Simulation summary

formula & symmetry & functional & mean energy of a set of vacancies [eV] \\
\hline
CaPb7 & No. 225 & r²SCAN & 0.25 \\
Ni5Al6 & Immm & r²SCAN & 1.13 \\
Heusler GaNi2Ti & - & r²SCAN & 0.72 \\
B2 MgSc & - & r²SCAN & 1.65 \\